Simulation summary

Crystal & Symmetry & Case & Theory & Remark & Result \\
\hline
HfTiV2O8 & Cmm2 & neutral V vacancy (site 2 of 2), 24-atom cell & r2SCAN & - & density of states within about 0.4 eV of the Fermi level 0.082 states/eV per atom; spin polarisation near the Fermi level -38.16 %; net spin moment of the cell 0.944 μB; largest spin moment on one atom 0.345 μB \\
ZrAsBr & P3m1 & two-dimensional crystal, 3 ML & vdW-DF-cx & doubtful & ionization potential 6.11 eV \\